First-principles data

Q: What does GGA-PBEsol give for SnCu2Cl6 (space group R3) (+3% isotropic strain within the (0001) plane)?
A: The calculated smallest direct gap is 0.714 eV.